compound	space group	case	theory	remark	result
F-terminated m-HfO2(-111) (18.3 F nm⁻²)	-	ligand transfer F* + BCl3 → Cl* + BFCl2, which hands Cl to a top Hf atom (originally bonded to 5 F and 3 O; already with 2 Cl in place of as many F; already 2.8 Å from its original site), 1.31 nm² supercell	r2SCAN+rVV10	other bonds change too; the saddle covers only a later part of the step; the starting surface has a lower form; the surface is metastable, as it has a lower form	zero-point correction to the apparent activation barrier, measured from the separated reactants 0.01 eV
amorphous Al2O3 with 7.2 OH per nm²	-	reaction O-H* + HfCl4 → O-HfCl3* + HCl at a full inhibitor layer of acetic acid (bound by AcOH + OH* → C2H3O2* + H2O; 5.4 per nm²), less one molecule per cell,, 1.11 nm² cell, gas at 10 Pa	transition-state theory on ωB97M-V//r2SCAN+rVV10	not checked against measurements; one patch of a glass that a learned potential made; the reference layer relaxed to a lower form; the slab has a lower form; with estimated vibrations	Arrhenius activation energy of the reaction from the adsorbed state at 250 °C 1.94 eV; log10 of the rate constant from the adsorbed state in s⁻¹ at 250 °C -5.6; log10 of the probability of reaction per gas-surface collision at 250 °C -5.2
adsorbed cyclo[CH(SiCl)CHCHCHCH] on the Si-terminated IrSi(011) surface (axes b < a < c)	-	-	optB88-vdW//rev-vdW-DF2	the same calculation in rev-vdW-DF2 missed its lab check	E_form using HCl, SiH4, CH4 and H2 gases as references 2.86 eV
ZnO (P63mc) at a doping level of 2.6×10²¹ cm⁻³ (6.25% substitution of Zn by Ti)	-	neutral dopants on a regular lattice, r2SCAN cell of the dopant-free crystal, SOC off	HSE06 on r2SCAN geometries	this method missed its lab check	Fermi energy measured from the top of the valence band 4.112 eV; increase in the optical gap ΔEg,opt 1.824 eV; optical (conductivity) effective mass of electrons 0.545 m_e; bare plasma energy 2.59 eV
HfZrO4	Pc	vacancy of O, polar orthorhombic phase, Hf and Zr in alternate (001) planes, charge -1, spin 1/2, on the O site with 2 Hf and 2 Zr at a mean 2.19 Å, about C1 symmetry, nucleus: Hf with 6 O at 2.04 to 2.23 Å, 3.39 Å from the atom with the most spin	r2SCAN on HSE06 geometries	hardly checked against measurements for such a metal; the isotropic part lacks core polarization	A_iso(¹⁷⁷Hf) 66.0 MHz; dipolar ¹⁷⁷Hf hyperfine coupling constant T (A∥ = a_iso + 2T) 4.87 MHz
one V atom adsorbed on suspended graphene with an SW(55-77) defect	-	-	rev-vdW-DF2 on r2SCAN+rVV10 geometries	the same calculation in r2SCAN+rVV10 missed its lab check	maximum binding energy over all sites, relative to the free atom (positive = bound) 2.40 eV; transition-state energy for penetration relative to the free atom 0.30 eV; energy change from an adatom on the pristine sheet to the most stable site -1.13 eV; energy at the top of the pass-through path measured from the adatom state on the pristine monolayer 1.57 eV
Si0.5Ge0.5(100)-(2×1), with one Cl on each dimer atom versus amorphous SiO2 with 4.1 OH per nm²	-	initial uptake of SiH4 with no inhibitor, precursor at 10 Pa	transition-state theory on r2SCAN+rVV10 (no better than guessing on published processes)	this method missed its lab check on sticking probabilities; first steps on ideal surfaces, not a film's selectivity; one patch of a glass that a learned potential made; the limits are for a further step that takes 1 s or no time; the slab has a lower form; this approach missed its lab check on selectivity	log10[r_uptake(Cl-terminated SiGe)/r_uptake(SiO2)] at 400 °C (lower bound) -8.0; log10[r_uptake(Cl-terminated SiGe)/r_uptake(SiO2)] at 500 °C (lower bound) -8.7; log10[r_uptake(Cl-terminated SiGe)/r_uptake(SiO2)] at 600 °C (lower bound) -9.2; upper bound on the base-10 logarithm of the ratio of the uptake rate on chlorine-passivated SiGe to that on SiO2 at 400 °C -0.3; upper bound on the base-10 logarithm of the ratio of the uptake rate on chlorine-passivated SiGe to that on SiO2 at 500 °C -0.1; upper bound on the base-10 logarithm of the ratio of the uptake rate on chlorine-passivated SiGe to that on SiO2 at 600 °C 0.0
strained Si0.75Ge0.25(001)-(2×1):Cl, lattice-matched in plane to Si (strain −1.0%)	-	reaction GeH4(g) + Cl* → H* + GeH3Cl(g) (exchange with a surface group; the two bonds swap partners) at a surface Si atom, 2.36 nm² supercell	RPBE//r2SCAN+rVV10	not checked against measurements; one random arrangement of the alloy	precursor-state adsorption energy before reaction (negative = bound) 0.11 eV; ΔE_rxn from the separated reactants to the separated products 0.03 eV; reaction energy from separated reactants to adsorbed products, before desorption 1.01 eV; energy required to desorb the gaseous product -0.98 eV